First-principles data

When bismuth tellurobromide (space group P3m1) is calculated with r²SCAN+D4, the density is 6.48 g/cm³ and the energy above competing phases is -38 meV/atom. In experiments on BiTeBr (P3m1), the density is 6.65 g/cm³.
When LuHfN2 (space group R-3m) is calculated with r2SCAN, the shear modulus is 179 GPa and the Young's modulus is 428 GPa.
We ran r2SCAN on the (110) surface of Ti6TlBi (space group Pm-3) and found that its surface energy is 1.6 J/m².
We ran linear response in r²SCAN on D019 MgCd3 (space group P63/mmc) and found that its electron-phonon coupling λ is 0.36. As measured, it has an electron–phonon coupling constant of 0.33 (ordered hcp, approximate, from point-contact EPI function, point-contact spectroscopy).
We ran r²SCAN+rVV10, from the optical spectrum on Sr2SnBi2 (space group Immm) and found that its plasma energy of the free electrons is 4.03 eV.
When ZrMoN (space group P4/nmm) is calculated with linear response in r²SCAN, the electron-phonon coupling λ is 0.47.
We ran G0W0 with spin-orbit coupling on Ba4Hf3TiO12 (space group P4/mmm) and found that its calculated band gap is 3.6 eV.
When ZnBeSi2N4 (space group Pc) (start: r²SCAN) is calculated with G0W0 from r²SCAN, the least direct gap by G0W0 from r2SCAN is 6.64 eV and the excess of the least direct gap over the band gap by G0W0 from r2SCAN is 0.09 eV.
When Na2PdS2 (space group Cmc21) is calculated with HSE06+D3, the formation energy is -1.0 eV per atom.
We ran r²SCAN, with half a hole on Sc4NCl5 (space group C2/m) (element: N, hole: half) and found that its first inflection of the N K edge with half a hole is 398.3 eV, its first peak of the N K edge with half a hole is 398.9 eV, its cross-section at the first peak of the N K edge with half a hole is 1.552 Mb and its tallest peak of the N K edge with half a hole is 401.1 eV.
When Si2(CN2)N2 (space group C2) (no spin) is calculated with r2SCAN, the calculated least direct gap is 5.15 eV.
When BaCoTeO6 (space group P312) is calculated with r²SCAN+U+rVV10, the formation energy is -1.7 eV per atom.
We ran r2SCAN on Hf3ZrN4 (space group P63/mmc) and found that its density is 12.08 g/cm³, its energy above competing phases is 30 meV/atom, its cohesive energy is 7.41 eV/atom and its states at Fermi level is 0.21 per eV per atom.
When the ThAl4C4(1 1 0) surface (space group I4/m) is calculated with r2SCAN, the surface energy is 1.8 J/m².
When Cd3BeSe4 (space group I-42m) is calculated with r²SCAN, of the electrons alone, at long wavelengths, the birefringence is 0.027 and the refractive index is 2.518.
We ran phonons at Γ and the response to a field (r²SCAN) on BiZnO3 (space group R3) and found that its static permittivity, as AMSET was given it is 27.5 and its polar phonon's effective energy is 52 meV.